First-principles data

With PET-OMat-S (machine-learned potential), we obtain for Ti6PtPd [P4/mmm] a volume per atom of 16.1 Å³ per atom.
With DFT-PBEsol, we obtain for Ga2AlP3 [Cmc21] (Cmc21 ordering, 44% unlike pairs) a volume per atom of 20.2 Å³ per atom.
With PET-OMat-S (machine-learned potential), we obtain for NbAl5 [P6322] a volume per atom of 16.3 Å³ per atom.
Calculations on Ta5NbC3 [Cm] (-1% biaxial strain in the (100) plane) with DFT-r2SCAN yield a volume per atom of 13.7 Å³ per atom.
With DFT-PBEsol, we obtain for Nb2W3 [I4/mmm] a volume per atom of 16.3 Å³ per atom.
Calculations on MnNbAs2 [P-3m1] (-2% biaxial strain in the (0001) plane) with DFT-PBEsol yield a volume per atom of 15.5 Å³ per atom.
With DFT (LDA), we obtain for BaCa2Ti3O9 [Cmmm] (at 1.5 GPa) a volume per atom of 11.4 Å³ per atom.
With revTPSS, we obtain for InAlSb2 [P-4m2] a volume per atom of 32.1 Å³ per atom.